- LiTaRhTl (F-43m): vdW-DF-C09 elastic constant C44 77.39 GPa, Poisson's ratio (Hill average) 0.333, longitudinal speed of sound in a polycrystal 4.233 km/s, transverse speed of sound in a polycrystal 2.118 km/s, elastic Debye temperature 281.2 K
- Zn3Se2Te (P3m1): Stillinger-Weber (force field) elastic constant C44 25.51 GPa, Poisson's ratio (Hill average) 0.316, longitudinal speed of sound in a polycrystal 4.729 km/s, transverse speed of sound in a polycrystal 2.451 km/s, elastic Debye temperature 280.3 K
- Sc2IrCu (Fm-3m): HSE06 elastic constant C44 59.47 GPa, Poisson's ratio (Hill average) 0.335, longitudinal speed of sound in a polycrystal 4.810 km/s, transverse speed of sound in a polycrystal 2.398 km/s, elastic Debye temperature 312.4 K
- CsNaO8BrCl (R3m): MACE-MPA-0+D3(BJ) (machine-learned potential) elastic constant C44 7.06 GPa, Poisson's ratio (Hill average) 0.291, longitudinal speed of sound in a polycrystal 2.486 km/s, transverse speed of sound in a polycrystal 1.349 km/s, elastic Debye temperature 173.3 K
- K4Na2AsBi (P-6m2): PET-MAD-S 1.6 (machine-learned potential) elastic constant C44 9.23 GPa, Poisson's ratio (Hill average) 0.214, longitudinal speed of sound in a polycrystal 3.117 km/s, transverse speed of sound in a polycrystal 1.879 km/s, elastic Debye temperature 187.5 K
- BaIrPbO6 (P312): SevenNet-l3i5 (machine-learned potential) elastic constant C44 30.74 GPa, Poisson's ratio (Hill average) 0.318, longitudinal speed of sound in a polycrystal 3.941 km/s, transverse speed of sound in a polycrystal 2.037 km/s, elastic Debye temperature 263.8 K
- LuNb2Al4 (I4/mmm): MACE-MPA-0 (machine-learned potential) elastic constant C44 58.95 GPa, Poisson's ratio (Hill average) 0.278, longitudinal speed of sound in a polycrystal 5.844 km/s, transverse speed of sound in a polycrystal 3.242 km/s, elastic Debye temperature 408.8 K
- NbVRu3Si2 (R3m): PET-OMAD-S (machine-learned potential) elastic constant C44 91.13 GPa, Poisson's ratio (Hill average) 0.311, longitudinal speed of sound in a polycrystal 6.570 km/s, transverse speed of sound in a polycrystal 3.441 km/s, elastic Debye temperature 472.1 K
- GeHfO3 (R3m): MACE-MPA-0 (machine-learned potential) elastic constant C44 40.26 GPa, Poisson's ratio (Hill average) 0.316, longitudinal speed of sound in a polycrystal 5.182 km/s, transverse speed of sound in a polycrystal 2.689 km/s, elastic Debye temperature 367.0 K
- Ba2AgNiSb2 (P-6m2): MACE-MPA-0 (machine-learned potential) elastic constant C44 24.83 GPa, Poisson's ratio (Hill average) 0.273, longitudinal speed of sound in a polycrystal 3.477 km/s, transverse speed of sound in a polycrystal 1.942 km/s, elastic Debye temperature 207.1 K
- TiFeCoIn (F-43m), same cell size and shape as TiFeCoAl: PBEsol elastic constant C44 150.1 GPa, largest spin moment on one atom 0.000 μB, Poisson's ratio (Hill average) 0.314, longitudinal speed of sound in a polycrystal 7.125 km/s, transverse speed of sound in a polycrystal 3.708 km/s, elastic Debye temperature 542.7 K
- Mo3Rh2Cu3 (R32): MACE-MPA-0 (machine-learned potential) elastic constant C44 79.29 GPa, Poisson's ratio (Hill average) 0.355, longitudinal speed of sound in a polycrystal 5.649 km/s, transverse speed of sound in a polycrystal 2.679 km/s, elastic Debye temperature 370.0 K
- MgSc2Fe (P4/mmm): HSE12s (remark: doubtful: differences from other cells or methods may come from unequal k-meshes, smearings or other settings) elastic constant C44 83.36 GPa
- CaPdP (P63/mmc), on the lattice of SrPdP: MACE-MPA-0 (machine-learned potential) elastic constant C44 14.77 GPa, Poisson's ratio (Hill average) 0.318, longitudinal speed of sound in a polycrystal 4.147 km/s, transverse speed of sound in a polycrystal 2.141 km/s, elastic Debye temperature 254.0 K
- Co2CuAl4 (R-3m): SevenNet-0 (machine-learned potential) elastic constant C44 35.05 GPa, Poisson's ratio (Hill average) 0.366, longitudinal speed of sound in a polycrystal 5.997 km/s, transverse speed of sound in a polycrystal 2.760 km/s, elastic Debye temperature 390.9 K
- RbAlAsH (P63mc): PET-OMAD-S (machine-learned potential) elastic constant C44 22.43 GPa, Poisson's ratio (Hill average) 0.235, longitudinal speed of sound in a polycrystal 4.356 km/s, transverse speed of sound in a polycrystal 2.563 km/s, elastic Debye temperature 298.2 K